First-principles data

1. cotunnite-type titania: r2SCAN mass density 5.18 g/cm3, E_hull (compound itself excluded from the hull) 266 meV/atom, cohesive energy per atom 6.52 eV atom⁻¹; vs experiment: TiO2 (phase not stated): density 4170 kg/m³ (rhombic form), cohesive energy 1913 kJ/mol (atomisation enthalpy at 298 K)
2. AlSi [I4/mmm]: r2SCAN mass density 2.94 g/cm3, E_hull (compound itself excluded from the hull) 308 meV/atom, cohesive energy per atom 3.82 eV atom⁻¹, electronic DOS g(EF) 0.38 per eV per atom
3. Al5BeAu3 [Imm2]: r2SCAN mass density 7.78 g/cm3, E_hull (compound itself excluded from the hull) 48 meV/atom, cohesive energy per atom 3.93 eV atom⁻¹, electronic DOS g(EF) 0.31 per eV per atom
4. Sc2WO5 [C2/m]: r2SCAN mass density 6.49 g/cm3, E_hull (compound itself excluded from the hull) 32 meV/atom, cohesive energy per atom 6.96 eV atom⁻¹
5. BaZnO [P4/nmm]: r2SCAN mass density 6.04 g/cm3, E_hull (compound itself excluded from the hull) 177 meV/atom, cohesive energy per atom 3.81 eV atom⁻¹, electronic DOS g(EF) 0.15 per eV per atom
6. IrAuSe4 [P2/m], non-spin-polarized: r²SCAN+rVV10 mass density 9.07 g/cm3, cohesive energy per atom 3.99 eV atom⁻¹
7. Li7CdMn6S7Br7 [P3]: r²SCAN+U+rVV10 mass density 3.22 g/cm3, E_hull (compound itself excluded from the hull) 64 meV/atom
8. Al2SiO5 [Pbam]: r2SCAN mass density 3.62 g/cm3, E_hull (compound itself excluded from the hull) 155 meV/atom, cohesive energy per atom 6.31 eV atom⁻¹; vs experiment: Al2SiO5 (β): density 3.25 g/cm³